First-principles data

S substituting for Al at the Σ3 (111)[1-10] symmetric tilt grain boundary in CsCl-type NiAl, substituting on the most compressed Al site, one solute atom per 0.57 nm² by r²SCAN (remark: not checked against measurements) -> segregation energy from a substitutional site in bulk NiAl (negative if bound) -0.42 eV